Simulation summary

CsPO2H2 (Pnma, #62), N_P, on 1 of 8 sublattice sites by PBEsol → substitution energy 4.39 eV
AlNiYb (P-62m, #189), (10-10) surface plane, 17.1 Å thick by SevenNet-0 (machine-learned potential) → surface energy per unit area 0.89 J m-2
Sn4AgSb5 (I4/mmm, #139), Ge_Sn (site 2 of 2), on 1 of 20 sublattice sites by r2SCAN → average bond length at the dopant site (6 nearest neighbors) 2.922 angstrom
MnFe4Ni (Amm2), (010) surface, 7.1 Å film by LDA → work function Φ 3.97 eV